Formula, Symmetry, Case, Functional, Remark, Result, lab value
intermetallic Ag2CoSn, Pm, ferromagnetic, DFT-PBEsol, -, magnetic moment per atom 0.35 μB/atom, -
sodium lithium niobium oxide (NaLiNbO2), P3m1, under 5 GPa, DFT-PBE, -, volumetric change -7.102 %, -
t-HfO2, -, uniaxially strained by +2% along [001], DFT-PBEsol, doubtful, static εr 84.0, HfO2 (phase not stated): static permittivity 25 (gate dielectric)
MoSSe, P-6m2, ε_biax = +1% in the (0001) plane, MACE-MPA-0+D3(BJ) (machine-learned potential), -, E(ε) − E(0) 3.241 meV/atom; avg. in-plane stress (+ = tension) 2.672 GPa, -
hafnium molybdenum tin oxide (HfMo2SnO8), P-4m2, -, DFT-PBE, -, average DOS within approximately ±0.4 eV of the Fermi level 0.085 states/eV per atom; spin polarization near the Fermi level 12.39 %, -
SnWN2Se2, P4mm, -, PBE+D3(BJ), -, average DOS within approximately ±0.2 eV of the Fermi level 0.410 states/eV per atom, -
Hf2CN, R-3m, uniaxially strained by +1% along [0001], DFT (LDA), -, avg. transverse strain εT -0.232 %, -
MnBiSbTe4, -, "atomically thin sheet, isotropic in-plane strain of +2.4%", DFT-PBE, -, ionization potential 4.75 eV, -